interstitial O in amorphous Ga-Zn oxide (Ga:Zn = 2:1), at a site where it rests at charge 0 as a peroxide ion, with O bonded to Zn at 1.94 Å, Ga at 2.20 Å, and O bonded to Ga at 1.90 Å, Zn at 2.00 Å by HISS (remark: a learned potential made the glass; not checked against measurements, and a related check on crystals missed; a single hole may be bound too weakly; one site in one model) -> (0/-) acceptor level below the conduction band 1.18 eV, (-/2-) double acceptor level below the conduction band 2.04 eV, (0/-) acceptor level above the valence band 3.05 eV, (-/2-) double acceptor level above the valence band 2.19 eV